selenium-doped germanium (Fd-3m) with a substitutional dopant concentration of 3.4×10²⁰ cm⁻³ (0.781 at.%), neutral dopants arranged periodically, fixed undoped r2SCAN cell, without spin-orbit interaction, E_c evaluated at L by TASK on r2SCAN geometries (remark: not checked against measurements; its carriers are neither clearly free nor bound) → conduction valley offset ΔE_Γ from the band edge (undoped host) -0.077 eV, doping-induced change in the conduction valley offset E_Γ − E_c -0.006 eV, energy of the conduction-band valley 0.81 of the way from the zone centre to X in the undoped crystal, measured from the conduction-band edge 0.439 eV, change from undoped to doped in the band-edge-referenced energy of the conduction valley 0.81 of the way from the zone centre to X 0.099 eV
Ge (Fd-3m) with Zn on 1.56% of the Ge sites (6.8×10²⁰ cm⁻³), periodic array of neutral dopants, at the undoped r2SCAN lattice, no spin-orbit coupling, conduction band edge taken at L by LAK on r2SCAN geometries (remark: not checked against measurements) → conduction valley offset ΔE_Γ from the band edge (undoped host) 0.032 eV, doping-induced change in the conduction valley offset E_Γ − E_c 0.017 eV, energy of the conduction-band valley 0.81 of the way from the zone centre to X in the undoped crystal, measured from the conduction-band edge 0.301 eV, change from undoped to doped in the band-edge-referenced energy of the conduction valley 0.81 of the way from the zone centre to X -0.004 eV
Si-doped GaAlAs2 (P-4m2, 1.4×10²¹ cm⁻³, 12.5% of Al sites substituted), chemically ordered alloy, periodic neutral impurities, r2SCAN lattice of the undoped host, spin-orbit coupling neglected by LAK on r2SCAN geometries (remark: not checked against measurements) → conduction valley offset ΔE_Γ from the band edge (undoped host) 0.142 eV, doping-induced change in the conduction valley offset E_Γ − E_c -0.036 eV, energy of the conduction valley at 0.94 of the way from Γ to M relative to the band edge in the undoped host 0.247 eV, change on doping in the energy of the conduction valley at 0.94 of the way from Γ to M relative to the band edge 0.001 eV
Ge:Mg (Fd-3m, 3.12 at.% substitutional, N_Mg = 1.4×10²¹ cm⁻³), neutral dopants arranged periodically, fixed undoped r2SCAN cell, without spin-orbit interaction, E_c evaluated at L by HSE06 on r2SCAN geometries (remark: not checked against measurements) → conduction valley offset ΔE_Γ from the band edge (undoped host) -0.047 eV, doping-induced change in the conduction valley offset E_Γ − E_c 0.032 eV, energy of the conduction-band valley 0.81 of the way from the zone centre to X in the undoped crystal, measured from the conduction-band edge 0.323 eV, change from undoped to doped in the band-edge-referenced energy of the conduction valley 0.81 of the way from the zone centre to X -0.015 eV